When an O atom (bonded to C, and to Zr of the surface; O-C 1.17 Å, O-surface Zr 2.43 Å; one of 2 alike) of intact adsorbed W(CO)6 on pristine monoclinic ZrO$_{2}$($\bar{1}$11) (coverage 0.75 per nm²) is calculated with r2SCAN+rVV10, the height above the topmost non-hydrogen atom of the adsorbate-free surface is 1.3 Å.
When a C atom (in C5O5W; bonded to O and W; C-O 1.13 Å, C-W 2.04 Å) of the adsorbed product of the step W(CO)6 → W(CO)5* + CO* on bare Pt(111) slab (coverage 0.94 per nm²) is calculated with r2SCAN+rVV10 (remark: the program warned about the relaxation's electronic state; the product may have lower forms), the height above the topmost non-hydrogen atom of the adsorbate-free surface is 4.1 Å.